Simulation summary

r2SCAN+D3(BJ) predicts that the point defect Na_{Si} in hexagonal YSi2 (2.78% Na) has a near-Fermi-level density of states (DOS, window half-width ≈ 0.4 eV) of 0.490 states/eV per atom.

LDA predicts that the point defect Sn_{Sb} (site 1 of 2) in Ca8Sb5Te (I-4) (1 in 10) (remark: doubtful: the average over energy may be far from the value at the Fermi level itself, and can even change the other way) has a near-Fermi-level density of states (DOS, window half-width ≈ 0.4 eV) of 0.390 states/eV per atom.